Computed values

Compound & Space group & Theory & Net magnetic moment [μB per atom] \\
\hline
Li$_{2}$Ni$_{3}$Si & #164 & PBE & 0.0 \\
beta-hafnium oxyphosphate & - & HSE06 & 0.0 \\
BiGaTe$_{4}$Tl$_{2}$ & #121 & r2SCAN+rVV10 & 0.0 \\
AlAs$_{4}$CuSi$_{2}$ & #7 & r2SCAN & 0.0 \\
Li5N2H & Imm2 & r2SCAN & 0.0 \\
AsTe & #166 & r2SCAN+rVV10 & 0.0 \\
CsPbSn$_{4}$ & #191 & r2SCAN+rVV10 & 0.0 \\
BiO$_{3}$Sb & #33 & r2SCAN & 0.0 \\
strontium metaniobate & #12 & PBEsol & 0.0 \\
FeInSe$_{2}$ & #12 & r2SCAN+rVV10 & 0.0 \\
Hg$_{5}$K$_{2}$Se$_{6}$ & #1 & r2SCAN+rVV10 & 0.0 \\
GeInLiS$_{4}$ & #74 & r2SCAN+rVV10 & 0.0 \\
B$_{4}$CTiV$_{2}$ & #166 & r2SCAN & 0.0 \\
AlMgY & #189 & PBEsol & 0.0 \\
PdRaTl & #189 & r2SCAN & 0.0 \\
Ca$_{2}$H$_{6}$Os & #225 & r2SCAN & 0.0 \\